We ran HSE on the (11-20) surface of rhombohedral In<sub>4</sub>P<sub>4</sub>SZn [R3m] (terminated by In4P4SZn over In4P4SZn, from the bulk band edges) and found that its electron affinity is 4.06 eV.
When Mn at the Th position in tetragonal INTh [P4/nmm] is calculated with r²SCAN+rVV10 with HSE06 band edges (remark: further charges may be stable), the full width at half maximum of the emission band at 300 K for hole capture at charge -2 is 0.57 eV.
We ran r²SCAN with HSE06 band edges on a nitrogen-site vacancy (VN) in C1 Ho2 N6 Si4 [No. 14] (4e site at (0.26, 0.53, 0.78), most favorable growth conditions for the defect) (remark: further charges may be stable) and found that its E<sub>f</sub>(q = +3, E<sub>F</sub> = E<sub>VBM</sub>) is -3.00 eV, its E<sub>f</sub>(q = +2, E<sub>F</sub> = E<sub>VBM</sub>) is -1.81 eV, its E<sub>f</sub>(q = +1, E<sub>F</sub> = E<sub>VBM</sub>) is -0.86 eV, its E<sub>f</sub>(q = 0, E<sub>F</sub> = E<sub>VBM</sub>) is 2.66 eV and its E<sub>f</sub>(q = -1, E<sub>F</sub> = E<sub>VBM</sub>) is 6.20 eV.
We ran r²SCAN on the (101) surface of tetragonal CaP<sub>2</sub>Rh<sub>2</sub> [I4/mmm] (terminated by P over Rh) and found that its work function φ is 4.64 eV.
We ran r²SCAN on the (100) surface of γ-Ge3N4 [Fd-3m] (ending in half a plane of Ge over Ge2N4, from the bulk band edges) and found that its electron affinity is 3.79 eV.
When Si on P's site in IrP2 [P21/c] (site 4e at 0.34 0.62 0.13, in the growth that favours it most) is calculated with r²SCAN with HSE06 band edges, the defect formation energy at mid-gap is 0.58 eV.
We ran HSE on the (100) surface of cubic perovskite CdF<sub>3</sub>Rb (terminated by RbF over CdF<sub>2</sub>, from the bulk band edges) and found that its electron affinity is 1.83 eV.
When Sn at the In position in monoclinic InN<sub>3</sub>O<sub>9</sub> [Cc] (atomic chemical potentials pinned by the products of host decomposition) is calculated with r²SCAN with HSE06 band edges, the E<sub>f</sub>(q = +1, E<sub>F</sub> = E<sub>VBM</sub>) is -0.22 eV, the E<sub>f</sub>(q = 0, E<sub>F</sub> = E<sub>VBM</sub>) is 2.77 eV and the E<sub>f</sub>(q = -1, E<sub>F</sub> = E<sub>VBM</sub>) is 5.48 eV.
When I at the Te position in orthorhombic GeRhTe [Pbca] (optimal growth conditions for forming the defect) is calculated with r²SCAN with HSE06 band edges (remark: further charges may be stable), the E<sub>f</sub>(q = +1, E<sub>F</sub> = E<sub>VBM</sub>) is 0.84 eV and the E<sub>f</sub>(q = 0, E<sub>F</sub> = E<sub>VBM</sub>) is 1.49 eV.
We ran HSE on a complex of N at the O position and Zn at the Sn position in tetragonal rutile O<sub>2</sub>Sn (remark: shallow levels aren't counted) and found that its most negative stable charge state is -2 e.
We ran r²SCAN+rVV10 with HSE06 band edges on Mg at the Al position in cubic ordered AlSb<sub>0.25</sub>As<sub>0.75</sub> [P-43m] (optimal growth conditions for forming the defect) (remark: further charges may be stable) and found that its E<sub>f</sub>(q = 0, E<sub>F</sub> = E<sub>VBM</sub>) is 1.30 eV and its E<sub>f</sub>(q = -1, E<sub>F</sub> = E<sub>VBM</sub>) is 1.43 eV.
When P at the Si position in monoclinic BaMgO<sub>7</sub>Si<sub>2</sub>Sr [P2<sub>1</sub>] (Wyckoff position 2a (0.44, 0.47, 0.6)) is calculated with r²SCAN with HSE06 band edges, the number of singly occupied orbitals in the +1 charge state is 0.00, the number of singly occupied orbitals in the 0 charge state is 1 and the number of singly occupied orbitals in the -1 charge state is 0.00.
When Na at the Si position in β-N<sub>4</sub>Si<sub>3</sub> is calculated with r²SCAN with HSE06 band edges, the (0/-) defect level above the top of the valence band is 1.27 eV, the (0/-) defect level below the bottom of the conduction band is 4.50 eV, the (2-/3-) defect level above the top of the valence band is 2.61 eV and the (2-/3-) defect level below the bottom of the conduction band is 3.16 eV.
When the (111) surface of HP2-S<sub>2</sub>Si [P2<sub>1</sub>/c] (terminated by S over Si and 4 S, from the bulk band edges) is calculated with HSE, the ionization potential is 7.40 eV.
We ran r²SCAN with HSE06 band edges on an O vacancy in RTP (O<sub>5</sub>PRbTi) (4a position (0.22, 0.55, 0.68), optimal growth conditions for forming this defect) (remark: further charges may be stable) and found that its E<sub>f</sub>(q = +2, E<sub>F</sub> = E<sub>VBM</sub>) is -6.06 eV and its E<sub>f</sub>(q = +1, E<sub>F</sub> = E<sub>VBM</sub>) is -2.45 eV.
We ran r²SCAN with HSE06 band edges on Mn on Ca's site in CaBi2O4 [C2/m] (remark: further charges may be stable) and found that its number of singly occupied orbitals in the +2 charge state is 3, its number of singly occupied orbitals in the +1 charge state is 4 and its number of singly occupied orbitals in the 0 charge state is 5.
We ran r²SCAN with HSE06 band edges on N on O's site in CuNbO3 [C2/m] (site 4i at 0.13 0 0.44) (remark: further charges may be stable) and found that its number of singly occupied orbitals in the 0 charge state is 1 and its number of singly occupied orbitals in the -1 charge state is 0.00.
We ran r²SCAN+rVV10 with HSE06 band edges on a H interstitial defect in monoclinic Mg<sub>2</sub>Te<sub>3</sub>Zn [Cc] (optimal growth conditions for forming the defect) and found that its E<sub>f</sub>(q = +1, E<sub>F</sub> = E<sub>VBM</sub>) is 0.79 eV and its E<sub>f</sub>(q = -1, E<sub>F</sub> = E<sub>VBM</sub>) is 3.17 eV.
When the (10-1) surface of monoclinic O<sub>3</sub>SeSr [P2<sub>1</sub>/m] (terminated by Se over 2 O, from the bulk band edges) is calculated with r²SCAN, the ionization potential is 6.19 eV.
We ran r²SCAN on Hf on Ga's site next to Sn on Ga's site in β-Ga2O3 [C2/m] (remark: at or just beyond a band edge in HSE06) and found that its (2+/0) defect level above the top of the valence band is 3.43 eV.
When the (0001) surface of V6C5 [P3112] (ending in half a plane of C over 3 V) is calculated with r²SCAN, the mean E<sub>surf</sub> is 3.38 J m⁻² and the directionally averaged mean tensile surface stress f is 1.4 N/m.
When a Sb antisite on the Cd site in tetragonal CdKSb [P4/nmm] (optimal growth conditions for forming the defect) is calculated with r²SCAN+rVV10 with HSE06 band edges (remark: further charges may be stable), the defect formation energy at mid-gap is 1.10 eV.
When As at the S position in orthorhombic Ir<sub>2</sub>S<sub>3</sub> [Pbcn] (8d site (0.15, 0.11, 0.39), growth conditions most favorable to the defect) is calculated with r²SCAN with HSE06 band edges, the defect formation energy at mid-gap is 1.09 eV.
We ran r²SCAN with HSE06 band edges on a Rh vacancy in monoclinic As<sub>2</sub>IrRhTi<sub>2</sub> [Pm] (1a position (0.19, 0, 0.56), optimal growth conditions for forming this defect) and found that its E<sub>f</sub>(q = +1, E<sub>F</sub> = E<sub>VBM</sub>) is 0.72 eV.